Calculated properties

Task: estimate the DFT-HSE06 result for HfTaVO6 (space group P42nm).
Answer: ε_∞ 4.67, n 2.16, birefringence magnitude 0.093, reflectance R (hν < E_g) 0.135 and α_el 13.7 Å³ per formula unit

Q: What does DFT-HSE06 give for the copper cadmium aluminum sulfide CuCdAlS3 (space group Cm)?
A: The ε_∞ is 5.52, the n is 2.35, the birefringence magnitude is 0.050, the reflectance R (hν < E_g) is 0.162 and the α_el is 17.6 Å³ per formula unit.